Formula & Space group & Case & Method & Remark & Result \\
\hline
the gas-phase reaction Ta2I10 → 2 TaI5 & - & - & r²SCAN-D4//PBE0-D3(BJ) & not checked against measurements & ΔH$_{diss}$(298 K) 40.0 kJ mol⁻¹ \\
S impurity at the coincidence interface of (111)-oriented Ir and (0001)-oriented Ti & - & replacing iridium 0.5 Å away from the interface, one solute atom every 1.02 nm², titanium strained 2.7% and 2.7% to fit a 16:13 ratio of surface cells at 13.9° rotation & DFT (r2SCAN) & not checked against measurements; an idealized interface, with no sites tried inside the Ti; the interface's composition is only metastable; a lower structure may exist; a lower, rearranged form isn't counted & E$_{seg}$ vs. substitutional solute in bulk Ir (E$_{seg}$ < 0: segregation favored) -0.71 eV \\
zinc-blende GaP & F-43m & H on P's site & hybrid DFT (HSE06) & - & upper limit of the stable charge-state range 2 e; minimum stable charge state -2 e \\
the gas-phase dissociation InF3(CO)⁺ (rearranged) → InF2(CO) + F⁺ & - & - & ωB97M-V//ωB97X-D3(BJ) & not checked against measurements & energy change on dissociation at 0 K 10.33 eV \\
CH$_{3}$C(O)OOH + GeHF$_{2}$(SiH$_{3}$) reaction yielding CH$_{3}$COOH + GeHF$_{2}$(OSiH$_{3}$) in water & - & un-ionized molecules at 1 M in pure water, without explicit solvation & DLPNO-CCSD(T)/CBS//B3LYP-D4 plus ωB97M-V/SMD solvation & checked against only a few measurements & reaction Gibbs energy Δ$_{r}$G at 25 °C -452.2 kJ mol⁻¹ \\
the reaction CoF* → Co* + F* on Co/Si-terminated CoSi(100) & - & - & RPBE//rev-vdW-DF2 & this method puts whole depositions too far uphill & reaction energy with each species adsorbed separately -0.06 eV \\
free pair of neutral hydrogen and silver atoms & - & pair energy minus the sum of the isolated-atom energies, lowest state found & scalar-relativistic r²SCAN & not checked against measurements & V(r = 0.05 Å) 8839.0 eV; V(r = 0.07 Å) 5521.0 eV; V(r = 0.1 Å) 3213.0 eV; V(r = 0.125 Å) 2219.1 eV; V(r = 0.15 Å) 1610.0 eV; V(r = 0.2 Å) 947.6 eV \\
amorphous In-Ga-Zn-O (In:Ga:Zn = 2:1:1) & - & O atom (bonded to 2 In, 1 Ga and 1 Zn at 1.85 to 2.38 Å), non-defective cell, melt-quench realization 1 & LAK on r²SCAN geometries & such values missed their lab check; a learned potential made the glass & nuclear quadrupole coupling constant C_Q of ¹⁷O 3.09 MHz \\
hydroxylated monoclinic HfO$_{2}$($\bar{1}$11) slab carrying 2.3 bridging and 2.3 terminal OH groups per square nanometer & - & band of the torsion of OH bonded to Hf (one mode per cell) at the reacting site before the step O-H* + HfCl4 → O-HfCl3* + HCl, lateral cell size 1.3 nm² & r²SCAN+rVV10 & not checked against measurements & per-cell infrared absorption intensity for light polarized normal to the surface 51 km/mol \\
calcium- and hafnium-codoped wurtzite AlN, with 16.7% and 16.7% of cation sites occupied, respectively & - & (0001) film, -3% biaxial strain, one Al$_{32}$Ca$_{8}$Hf$_{8}$N$_{48}$ SQS & DFT (r2SCAN) & not checked against measurements & static dielectric constant perpendicular to c at fixed strain 9.55; static dielectric constant along c at fixed strain 11.38 \\
H-covered Cu(100) at a coverage of 3.9 H atoms/nm², starting from the clean surface & - & lateral cell area of 1.01 nm² & rev-vdW-DF2//r²SCAN+rVV10 & r2SCAN+rVV10 missed its lab check on level shifts & electron work function 4.76 eV; Φ(modified) − Φ(unmodified) 0.00 eV \\
α-Al2O3 & R-3c & interstitial P, charge +3, no free-carrier scattering, 1e20 defects/cm³ & PBEsol (partly with r²SCAN force constants) + T-matrix and Boltzmann transport & the same calculation in r2SCAN missed its lab check on dopants that give free carriers; the defect's scattering is probably a little low & in-plane (⊥ c) lattice thermal conductivity at 300 K 25.5 W/(m K); κ$_{ph}$(300 K) along c 26.0 W/(m K) \\
amorphous La2Si2O7 & - & reaction Si-O + H2O → Si-OH + H-O of one molecule with one Si-O bond, at one 1.61 Å bond picked for a low transition state, with the attacked Si bonded to 4 O, and the leaving O to 1 Si and 2 La at angles of 115° and 144° to the bond & r²SCAN+rVV10 & barely checked against measurements; a learned potential made the glass; other bonds change too; probably about 0.2 eV too low, to judge by coupled cluster on molecules; the search is unsure in glasses with a metal; the highest of 2 saddles; the attacked bond doesn't fully break & transition-state energy relative to the gas-phase molecule and pristine glass 0.00 eV \\
Zr(NEtMe)4 adsorbed on amorphous Si3N4 with 4.3 NH2 and 4.3 NH per nm² & - & not dissociated, surface concentration 0.43E14 cm-2 & RPBE-D3//r²SCAN+rVV10 & not checked against measurements; one small patch, and a learned potential made the glass; the surface is metastable, as it has a lower form; a bond of the surface opens & adsorption energy (negative if bound) -1.77 eV \\
clean C54-TiSi$_{2}$(001) slab & - & surface Ti atom (bonded to 8 Si, and to O of the adsorbate; level with the adsorbate-free surface's top heavy atom) beside intact adsorbed iPrOH, adsorption density 0.64 nm⁻² & RPBE ΔSCF on r²SCAN+rVV10 geometries & its lab check passed, but had no case like this; the thin slab distorts; the surface is metastable, as it has a lower form; its calibration, in a metal, may not carry over & Ti 2p3/2 core-level binding energy relative to E$_{F}$ (calibrated against one experimental peak) 454.06 eV \\
amorphous InGaZnO$_{4}$ (a-InGaZnO$_{4}$) & - & Ga atom (bonded to 4 O; 2.58 Å from the defect) at an O vacancy holding two H (charge +2; as one H on metal and a hydroxyl; the missing O was bonded to 1 Ga and 3 Zn; nearest metals Zn at 1.8 Å, Zn at 1.9 Å, Zn at 2.7 Å, Ga at 3.1 Å and In at 3.4 Å) & LAK on r²SCAN geometries & such values missed their lab check; a learned potential made the glass & ⁷¹Ga quadrupole coupling C_Q (eQV_zz/h) 22.8 MHz \\
amorphous In-Ga-Zn-O (In:Ga:Zn = 10:1:1) & - & O atom (bonded to 2 In and 2 Zn; 2.37 Å from the defect) at an O vacancy holding one H (charge -1; as H on metal; the missing O was bonded to 4 In; nearest metals In at 2.2 Å, In at 2.4 Å, In at 2.5 Å, In at 2.6 Å and In at 2.6 Å) & HSE06 on r²SCAN geometries & such values missed their lab check; a learned potential made the glass; it may ionize in a larger cell; metals trap two of the electrons, and in HSE06 such forms are almost never as stable as charge +1 & nuclear quadrupole coupling constant C_Q of ¹⁷O 2.48 MHz \\
gaseous AlMe2(vinyl) & - & - & PBE0-D3(BJ) & - & magnitude of the dipole moment 0.04 D; HOMO level -7.61 eV; theoretical HOMO–LUMO gap 6.54 eV; zero-point energy (ZPE) 295.3 kJ mol⁻¹; S°_298 382 J/(mol K); harmonic frequency of the strongest IR band 751 cm⁻¹ \\
the aqueous cleavage of the Sn-O bond of Sn(OH)3-OSi(OH)3 (a cluster model of a silicate of Sn) by HCl & - & 3 further explicit waters, etchant at 1 mol/L, its parts already together, a path on which the metal first binds the new group & PBE0-D3(BJ)/SMD//B3LYP-D4 & this method missed its lab check; includes the metal's uptake of water; the metal may hold too few waters; forms with a further bridge, which can be much lower, were left out & free energy of the product complex with respect to the isolated reactants at 25 °C -59.5 kJ mol⁻¹ \\
orthorhombic MgAlSi & Pnma & (101) surface orientation, [010] transport direction, no grain boundaries, purely diffuse surface scattering & r²SCAN + a Boltzmann size-effect model & not checked against measurements; its bulk resistivity comes from a calculation that missed its lab check & 295 K resistivity of a 5 nm-thick film 16.0 micro-ohm cm; 295 K resistivity of a 10 nm-thick film 12.3 micro-ohm cm; 295 K resistivity of a 20 nm-thick film 10.2 micro-ohm cm \\
(111) facet of MgO, hydroxylated to 13.1 bridging OH per nm² & - & surface O atom (bonded to H and 3 Mg, and to Mo of the adsorbate; 0.1 Å above the adsorbate-free surface's top heavy atom; one of 2 alike) beside the adsorbed product of the step O-H* + MoO2Cl2 → O-MoO2Cl* + HCl, adsorption density 1.09 nm⁻² & r²SCAN+rVV10 & the product may have lower forms & bond length d(O-H) 0.96 Å; minimum O–Mg bond length 2.07 Å; length of the longest oxygen–magnesium bond 2.19 Å; surface–adsorbate O–Mo bond length 2.42 Å \\
the gas-phase dissociative ionization e⁻ + SiH2(OiPr) → SiH2 + OiPr⁺ (rearranged) + 2 e⁻ & - & - & PBE0-D3(BJ)//ωB97X-D3(BJ) & not checked against measurements & 0 K thermochemical threshold energy 9.46 eV \\
amorphous In-Ga-Zn-O (In:Ga:Zn = 3:1:2) & - & O atom (bonded to 4 In at 2.13 to 2.45 Å), non-defective cell, melt-quench realization 1 & DFT (r2SCAN) & such values missed their lab check; a learned potential made the glass & nuclear quadrupole coupling constant C_Q of ¹⁷O 3.02 MHz; η$_{Q}$ 0.83 \\
the reaction C2H5* → CH3CH* + H* on Si-terminated TiSi(210) (axes b < c < a) & - & - & harmonic transition-state theory on r²SCAN+rVV10//rev-vdW-DF2 & the same calculation in rev-vdW-DF2 missed its lab check on barriers; the barrier may be too low, as DFT didn't follow the whole path & base-10 logarithm of the forward reaction rate constant in s⁻¹ at 200 °C 6.7; base-10 logarithm of the forward reaction rate constant in s⁻¹ at 300 °C 7.7; base-10 logarithm of the forward reaction rate constant in s⁻¹ at 400 °C 8.4; log10(k$_{rev}$/s⁻¹) at 300 °C, per site at unit coverages 5.0 \\
the gas-phase reaction BH2(NMe2) → BH(NMe2) + H & - & - & r²SCAN-D4//PBE0-D3(BJ) & not checked against measurements & bond dissociation enthalpy at 298 K 422.8 kJ mol⁻¹ \\
aqueous reaction H2O2 + H16GeSi9 (SMILES [SiH2]1[SiH]2[SiH2][SiH]3[SiH2][SiH]1[SiH2][SiH]([SiH2]2)[GeH2]3) → H2O + H16GeOSi9 (SMILES [O]1[GeH2][SiH]2[SiH2][SiH]3[SiH2][SiH]1[SiH2][SiH]([SiH2]3)[SiH2]2) & - & un-ionized molecules at 1 M in pure water, without explicit solvation & ωB97M-V/SMD//B3LYP-D4 & checked against only a few measurements & reaction Gibbs energy Δ$_{r}$G at 25 °C -392.1 kJ mol⁻¹; electronic energy of reaction -405.0 kJ mol⁻¹ \\
cubic NaAg$_{2}$ & Fd$\bar{3}$m & at the r2SCAN equilibrium geometry & LAK + Boltzmann transport with a constant mean free path & the same calculation in r2SCAN missed its lab check & 295 K ordinary Hall coeff. (low field, − for electrons, + for holes) -1.66 ×10⁻¹⁰ m³/C \\
2H-WSe2 & P63/mmc & Er on W's site & DD-RSH-CAM & a charge may not be stable; this method missed its lab check & minimum stable charge state -3 e \\
dehydrated surface of amorphous SiO$_{2}$ bearing strained, exposed Si centers and 1.4 free OH groups per square nanometer & - & reaction MoO2Cl2 → MoO2Cl2* (in which the surface's O-Si bond parts) at a full inhibitor layer of aniline (bound by aniline → C6H6N* + H*; 1.4 per nm²), less one molecule per cell,, 1.45 nm² slab cell, gas phase at 10 Pa & transition-state theory on rev-vdW-DF2//r²SCAN+rVV10 & not checked against measurements; an unconfirmed saddle; one patch of a glass that a learned potential made; the product can fall back, so it assumes a further step that takes 1 s; the slab has a lower form; with estimated vibrations & log10 of the net rate per site in s⁻¹ at 250 °C, ignoring competing reactions 1.8; log10 of the net rate per site in s⁻¹ at 400 °C, ignoring competing reactions -1.1; log10 of the net rate per site in s⁻¹ at 550 °C, ignoring competing reactions -3.3 \\
reaction 2 Co(acac)2(g) + 9 AlH3(N(CH3)3)(g) → Co2Al9(s) + 5 N(CH3)3(g) + 4 CH3CHCH2(g) + 4 C2H4(g) + 4 HCN(g) + 8 CO(g) + 47/2 H2(g) & - & acac: acetylacetonate & ωB97M-V with measured sublimation enthalpies and rev-vdW-DF2's formation energy of the solid & this method missed its lab check & ΔH_298K for the reaction 15.02 eV \\
bare TiN (100) substrate & - & Cl atom (in Cl3Si; bonded to Si) of reacted SiCl4 (split into Cl3Si (on Ti) and Cl (on Ti)), adsorption density 0.86 nm⁻² & PBEsol ΔSCF on r²SCAN+rVV10 geometries & not checked against measurements; other products may be lower; a charge-transfer final state, so the main line may lie higher & BE(Cl 2p3/2) + Φ(adsorbate-free surface) − BE(Cl 2p3/2, Cl bonded to Si in SiCl$_{4}$ gas) -4.15 eV \\
otherwise clean Si(001)-2×1 with one Ge atom occupying the closest equivalent top site that is not bonded to the site & - & reaction H* + H* → H2(g) (recombinative desorption) at the two atoms of one dimer (Si-H and Si-H), 2.36 nm² slab cell & rev-vdW-DF2//r²SCAN+rVV10 & r2SCAN+rVV10 missed its lab check on barriers & activation energy 2.31 eV; activation energy of the reverse reaction starting from the adsorbed products 0.58 eV \\